First-principles data

HSE06@PBE run on 4H-CdI₂ in P6₃mc, isolated sheet, 2L finished: electron affinity χ = 3.66 eV
DFT (PBE) run on HfZrSi2O8 in I-4m2, B substituting for Si (site 2 of 2), 1 in 8 finished: cell spin magnetic moment = 1 μ_B, max. atomic spin moment ms = 0.176 μ_B